We ran HSE06+D3(BJ) on monoclinic TiPt₃TeSe₇ (space group Cm) and found that its theoretical band gap is 0.00 eV.
When orthorhombic Pt₃Ti₂ (space group Cmcm) (+2.4% [001] uniaxial strain, lateral dimensions fixed) is calculated with PBEsol, the D(E) averaged from about 0.2 eV below to about 0.2 eV above E_F is 0.636 states/eV per atom, the energy relative to the unstrained structure is 8.274 meV per atom and the longitudinal stress in uniaxial tension (+) or compression (−) is 7.429 GPa.
When monoclinic Ga₂SrBa (space group P2/m) (P1̄ ordering, 56% unlike pairs) is calculated with LDA (remark: doubtful: it includes the strain energy of another functional's geometry), the ΔE relative to the Cmcm configuration is -4.106 meV per atom.
We ran PBEsol on SmNiSi (space group I41md) and found that its mean atomic volume is 18.5 A^3/atom.
We ran LDA on monoclinic TaNa₃F₈ (space group C2/c) (P = 2 GPa) and found that its theoretical E_g (direct) is 5.073 eV.
We ran rVV10 on triclinic C₁₄H₂₂CuN₄ (space group P1̄) and found that its theoretical band gap is 0.87 eV.
We ran r2SCAN+D3(BJ) on rhombohedral C₆H₁₈B₃Cl₆N₃Ge₃ (space group R3c) and found that its average electron effective mass is 0.99 m_0.
When 1T-HfSe₂ is calculated with r2SCAN+D3(BJ), the mean atomic volume is 25.1 A^3/atom.